First-principles data

When KNaCdSnS4 (I-4) is calculated with DFT (LDA), the harmonic mean of the directional hole effective masses is 0.786 m_e.
When CdSnO3 (R3c) is calculated with DFT-PBEsol, the harmonic mean of the directional hole effective masses is 2.067 m_e, the Voigt–Reuss–Hill shear modulus is 72.10 GPa, the polycrystalline Young's modulus (Hill) is 188.6 GPa, the energy relative to the R-3 phase is 20.89 meV/atom and the VRH Poisson's ratio is 0.308.